First-principles data

[HSE06] 2H-aluminium nitride, defect pair of substitutional Si on the Al site and substitutional Zn on the Al site (Si_Al–Zn_Al), charge +1, spin 1/2, about C1 symmetry, nucleus: N with 3 Al at 1.90 to 1.91 Å and 1 Zn at 2.22 Å, with the most spin: ¹⁴N HFC principal value A_ii (lowest in magnitude) = -11.7 MHz, ¹⁴N principal hyperfine coupling constant (middle by magnitude) = -11.8 MHz, ¹⁴N HFC tensor principal value of greatest magnitude = 76.8 MHz, core spin-polarisation contribution to the ¹⁴N Fermi contact term = -29.5 MHz